[RPBE] Σ57 (871)[-111] symmetric tilt grain boundary in fcc Rh (remark: not checked against measurements; a lower structure may exist; the work of separation may be too high; may not be converged; may depend on the cell's size): W_sep = 3.26 J m-2
[DFT-PBEsol] Σ11 (995)/(-3 -3 13) ATGB (tilt axis [1-10]) in fcc-Cu (remark: not checked against measurements; the work of separation may be too high; may not be converged; may depend on the cell's size): W_sep = 3.16 J m-2
[DFT-PBEsol] Mo/O/Mo sandwich with bcc (001) leads and an O coverage of 3.4 atoms/nm², listed from the bottom up, close-packed rows parallel (remark: the same calculation in r2SCAN missed its lab check; an idealized interface): work of separation at the weakest cut = 5.49 J m-2
[DFT-PBEsol] fcc Ir(111)/O (15.6 atoms/nm²)/fcc Ir(111) interface, listed from the bottom up, close-packed rows parallel, the two leads twinned (remark: the same calculation in r2SCAN missed its lab check; an idealized interface; the parted faces rebuild; a lower structure may exist): work of separation at the weakest cut = 2.05 J m-2